{"formula": "CH3C(C)O adsorbed on Al-terminated RuAl(100)", "xc": "RPBE//rev-vdW-DF2", "remark": "the same calculation in rev-vdW-DF2 missed its lab check", "formation energy relative to CH4(g), H2O(g) and H2(g) [eV]": 3.36}
{"formula": "TaCp adsorbed on Si-terminated TaSi2(10-12)", "xc": "RPBE//rev-vdW-DF2", "remark": "the same calculation in rev-vdW-DF2 missed its lab check", "E_form (ref. Ta(s), CH4(g), H2(g)) [eV]": 4.71}
{"formula": "N occupying the oxygen site in amorphous 3:1:1 In-Ga-Zn oxide", "case": "at an O site originally bonded to Zn at 2.00 Å, Zn at 2.06 Å, In at 2.12 Å, In at 2.21 Å, Fermi level at the conduction band minimum, against ½N2 and ½O2", "xc": "HSE06", "remark": "a learned potential made the glass; not checked against measurements, and a related check on crystals missed; one site in one model", "defect formation energy, q = +1 [eV]": 5.26, "defect formation energy, q = -1 [eV]": 4.14}
{"formula": "Ti(N(CH3)2)2NCl adsorbed on N/Ti-terminated TiN(100)", "xc": "r2SCAN+rVV10//rev-vdW-DF2", "remark": "the same calculation in rev-vdW-DF2 missed its lab check", "ΔE_form, energy zero set by solid Ti and CH4, NH3, HCl and H2 gases [eV]": -1.83}
{"formula": "N occupying the oxygen site in amorphous 2:2:1 In-Ga-Zn oxide", "case": "at an O site originally bonded to In at 2.10 Å, In at 2.11 Å, In at 2.16 Å, In at 2.65 Å, Fermi level at the conduction band minimum, against ½N2 and ½O2", "xc": "HISS", "remark": "a learned potential made the glass; not checked against measurements, and a related check on crystals missed; one site in one model", "defect formation energy, q = +1 [eV]": 6.33, "defect formation energy, q = -1 [eV]": 3.22}
{"formula": "N on O's site in amorphous Ga-Zn oxide (Ga:Zn = 5:1)", "case": "at an O site originally bonded to Ga at 1.85 Å, Ga at 1.85 Å, Ga at 1.89 Å, Fermi level at the conduction band minimum, against ½N2 and ½O2", "xc": "r2SCAN", "remark": "a learned potential made the glass; not checked against measurements, and a related check on crystals missed; one site in one model", "defect formation energy, q = +1 [eV]": 5.28, "defect formation energy, q = -1 [eV]": 3.22}
{"formula": "SiClI2(ads) on CoSi(100) with Co/Si termination", "xc": "r2SCAN+rVV10//rev-vdW-DF2", "remark": "the same calculation in rev-vdW-DF2 missed its lab check; the slab's lower magnetic state isn't used", "E_form using HCl, SiH4, HI and H2 gases as references [eV]": -4.82}
{"formula": "RhCl on MnP-type RhSi(011), Si-terminated, in the b < a < c axis setting", "xc": "RPBE//rev-vdW-DF2", "remark": "the same calculation in rev-vdW-DF2 missed its lab check; some starts fell apart, so it may be short-lived", "E_form (ref. Rh(s), HCl(g), H2(g)) [eV]": -0.44}
{"formula": "N_O in amorphous Ga-Zn oxide (Ga:Zn = 1:5)", "case": "at an O site originally bonded to Ga at 1.87 Å, Zn at 2.02 Å, Zn at 2.03 Å, Zn at 2.12 Å, Fermi level at the conduction band minimum, against ½N2 and ½O2", "xc": "r2SCAN", "remark": "a learned potential made the glass; not checked against measurements, and a related check on crystals missed; one site in one model", "defect formation energy, q = +1 [eV]": 5.82, "defect formation energy, q = -1 [eV]": 3.92}
{"formula": "F occupying the oxygen site in amorphous 10:1:1 In-Ga-Zn oxide", "case": "mean over sites, Fermi level at the conduction band minimum, against ½F2 and ½O2", "xc": "r2SCAN", "remark": "a learned potential made the glass; not checked against measurements; the sites that gave a value needn't be typical; some sites trap no further electrons; some of its traps are shallow in r2SCAN, and may ionise in a larger cell", "defect formation energy, q = -1 [eV]": 0.99}
{"formula": "W replacing Hf near the interface of an amorphous HfO2 layer on amorphous InGa3Zn2O8", "case": "0.6 Å into the amorphous HfO2 from interface 2, at a site bonded to 6 O, Fermi level at the VBM of amorphous InGa3Zn2O8, against bcc W and hcp Hf", "xc": "r2SCAN", "remark": "one site in one model; not checked against measurements", "formation energy (q = +2) [eV]": 1.07, "formation energy (q = +1) [eV]": 3.10}
{"formula": "Ru(Me-amd)(CO) adsorbed on Ru(0001)", "case": "Me-amd: N,N'-dimethylacetamidinate", "xc": "r2SCAN+rVV10//rev-vdW-DF2", "remark": "the same calculation in rev-vdW-DF2 missed its lab check", "ΔE_form, energy zero set by solid Ru and CH4, NH3, H2O and H2 gases [eV]": 5.08}
{"formula": "RhCl(CO) on Rh(111) with 7.9 preadsorbed O atoms per nm²", "case": "1.01 nm² cell", "xc": "optB88-vdW//rev-vdW-DF2", "remark": "the same calculation in rev-vdW-DF2 missed its lab check on clean surfaces; the layer rearranges into a higher form than its reference, and a lower one may exist; the search may have missed a lower arrangement of the layer", "ΔE_form, energy zero set by solid Rh and CH4, H2O, HCl and H2 gases [eV]": 1.93, "change in adsorbate binding energy from the clean surface (positive = weakened, negative = strengthened) [eV]": 1.68}
{"formula": "F on O's site in amorphous In-Ga-Zn oxide (In:Ga:Zn = 1:2:1)", "case": "at an O site originally bonded to Ga at 1.82 Å, Ga at 1.90 Å, In at 2.20 Å, Fermi level at the conduction band minimum, against ½F2 and ½O2", "xc": "DD-PBE0", "remark": "a learned potential made the glass; not checked against measurements; one site in one model", "defect formation energy, q = +1 [eV]": -0.27}
{"formula": "oxygen interstitial (O_i) in low-density amorphous InGaZnO4, density 5.53 g/cc", "case": "at a site where it rests at charge 0 as a peroxide ion, with O bonded to Zn at 1.98 Å, In at 2.17 Å, and O bonded to Ga at 1.99 Å, Zn at 2.05 Å, In at 2.57 Å, Fermi level at the conduction band minimum, against ½O2", "xc": "HSE06", "remark": "a learned potential made the glass; not checked against measurements, and a related check on crystals missed; a single hole may be bound too weakly; one site in one model", "defect formation energy, q = -1 [eV]": 0.65}
{"formula": "CH3CH(CH3)NCHCO(ads) on Ni(111)", "xc": "rev-vdW-DF2", "remark": "this method missed its lab check", "E_form using CH4, NH3, H2O and H2 gases as references [eV]": 4.46}
{"formula": "adsorbed H atom on H-precovered Mo(321), precoverage 13.5 × 10¹⁴ cm⁻²", "case": "1.11 nm² cell", "xc": "rev-vdW-DF2", "remark": "this method missed its lab check on clean surfaces", "formation energy relative to H2(g) [eV]": -0.43, "change in adsorbate binding energy from the clean surface (positive = weakened, negative = strengthened) [eV]": 0.34}
{"formula": "one added water molecule (whole or as two hydroxyls) in amorphous In-Zn oxide (In:Zn = 1:2)", "case": "at a site beside a void where it rests at charge 0 as two hydroxyls, with O bonded to Zn at 1.99 Å, In at 2.18 Å, In at 2.36 Å, and O bonded to In at 2.20 Å, In at 2.21 Å, Zn at 2.46 Å, Fermi level at the conduction band minimum, against water vapour", "xc": "HISS", "remark": "a learned potential made the glass; not checked against measurements, and a related check on crystals missed; without dispersion; one site in one model", "defect formation energy, q = 0 [eV]": -1.22}
{"formula": "atomic H adsorbed on Ni/Si-terminated NiSi(111) precovered with 1.9 acac per nm²", "case": "1.54 nm² cell, acac: acetylacetonate", "xc": "RPBE//rev-vdW-DF2", "remark": "the same calculation in rev-vdW-DF2 missed its lab check on clean surfaces", "formation energy relative to H2(g) [eV]": -0.50}
{"formula": "SiF surface species on an WSi2(112) slab (tetragonal, Si-terminated)", "xc": "optB88-vdW//rev-vdW-DF2", "remark": "the same calculation in rev-vdW-DF2 missed its lab check; the surface itself rearranges", "formation energy relative to HF(g), SiH4(g) and H2(g) [eV]": -1.18}
{"formula": "SiHCl adsorbed on Si-terminated ZrSi2(021) (axes c < a < b)", "xc": "r2SCAN+rVV10//rev-vdW-DF2", "remark": "the same calculation in rev-vdW-DF2 missed its lab check; some starts fell apart, so it may be short-lived", "formation energy relative to SiH4(g), HCl(g) and H2(g) [eV]": -1.77}
{"formula": "CH2C(CH)OH(ads) on Cu(111)", "xc": "RPBE//rev-vdW-DF2", "remark": "the same calculation in rev-vdW-DF2 missed its lab check", "formation energy relative to CH4(g), H2O(g) and H2(g) [eV]": 5.63}
{"formula": "CH3CCH2(ads) on nitrogen-terminated ε-TaN(10-11)", "xc": "optB88-vdW//rev-vdW-DF2", "remark": "the same calculation in rev-vdW-DF2 missed its lab check", "formation energy referenced to gas-phase CH4 and H2 [eV]": 1.16}
{"formula": "CH2CCHCCH2 on the Sc/Si-terminated ScSi(010) surface (c < a < b setting)", "xc": "r2SCAN+rVV10//rev-vdW-DF2", "remark": "the same calculation in rev-vdW-DF2 missed its lab check", "formation energy referenced to gas-phase CH4 and H2 [eV]": 5.96}